Simulation summary

HSE06 run on 4H-SiC, P-on-C substitution next to a B-on-C substitution, 4H polytype, charge +1, spin 1/2, on the quasi-cubic site of C and the quasi-cubic site of C, about C1 symmetry, nucleus: Si with 2 C at 1.84 to 1.85 Å, 1 B at 1.93 Å and 1 P at 2.17 Å, 1.93 Å from the atom with the most spin (remark: the isotropic part lacks core polarization) finished: isotropic ²⁹Si hyperfine coupling a = -22.4 MHz, axial ²⁹Si hyperfine coupling b (A∥ = a + 2b) = -9.09 MHz
HSE06 run on Si, Cr in an interstitial position next to substitutional Ga, charge 0, spin 5/2, about C3v symmetry, nucleus: Si with 4 Si at 2.35 to 2.36 Å, 4.55 Å from the atom with the most spin, mean of 3 alike (remark: the isotropic part lacks core polarization) finished: isotropic ²⁹Si hyperfine coupling a = -2.68 MHz, axial ²⁹Si hyperfine coupling b (A∥ = a + 2b) = -0.19 MHz
r2SCAN on HSE06 geometries run on zinc-blende SiGe (F-43m), Cd on Si's site, an ordered alloy, charge 0, spin 1, about C3v symmetry, nucleus: Si with 4 Ge at 2.37 to 2.41 Å, 4.79 Å from the atom with the most spin, mean of 3 alike (remark: the ground state is unsure; probably depends on the cell's size; the isotropic part lacks core polarization) finished: isotropic ²⁹Si hyperfine coupling a = -2.97 MHz, axial ²⁹Si hyperfine coupling b (A∥ = a + 2b) = -1.02 MHz
HSE06 run on β-Si3N4, Cd-on-Si substitution, charge -1, spin 1/2, about Cs symmetry, nucleus: Si with 4 N at 1.73 to 1.74 Å, 3.3 Å from the atom with the most spin, mean of 2 alike (remark: the isotropic part lacks core polarization) finished: isotropic ²⁹Si hyperfine coupling a = 2.59 MHz, axial ²⁹Si hyperfine coupling b (A∥ = a + 2b) = -0.47 MHz
PBEsol on HSE06 geometries run on sinoite (Si2N2O), Cr-on-Si substitution, charge -1, spin 3/2, about C1 symmetry, nucleus: Si with 1 O at 1.63 Å and 3 N at 1.68 to 1.73 Å, 3.08 Å from the atom with the most spin (remark: the isotropic part lacks core polarization) finished: isotropic ²⁹Si hyperfine coupling a = -8.73 MHz, axial ²⁹Si hyperfine coupling b (A∥ = a + 2b) = -0.78 MHz
r2SCAN on HSE06 geometries run on tetragonal HfSiO4 (I4_1/amd), Si-on-Hf antisite defect next to an Al-on-Si substitution, charge -2, spin 1/2, about C1 symmetry, nucleus: Si with 3 O at 1.67 to 1.77 Å, part of the defect and with the most spin (remark: the isotropic part lacks core polarization) finished: isotropic ²⁹Si hyperfine coupling a = -2384 MHz, axial ²⁹Si hyperfine coupling b (A∥ = a + 2b) = -53.9 MHz
DD-PBE0 on HSE06 geometries run on α-quartz SiO2, Zr-on-Si substitution next to a Zr-on-Si substitution, charge -1, spin 1/2, about C1 symmetry, nucleus: Si with 4 O at 1.58 to 1.63 Å, 5.15 Å from the atom with the most spin (remark: a lower, rearranged state exists; the isotropic part lacks core polarization) finished: isotropic ²⁹Si hyperfine coupling a = -8.30 MHz, axial ²⁹Si hyperfine coupling b (A∥ = a + 2b) = -0.75 MHz
r2SCAN on HSE06 geometries run on ZrSiO4 (I41/amd), P on Si's site next to Y on Zr's site, charge +1, spin 1/2, about Cs symmetry, nucleus: Si with 4 O at 1.59 to 1.69 Å, 1.69 Å from the atom with the most spin (remark: the isotropic part lacks core polarization) finished: isotropic ²⁹Si hyperfine coupling a = 23.3 MHz, axial ²⁹Si hyperfine coupling b (A∥ = a + 2b) = 0.61 MHz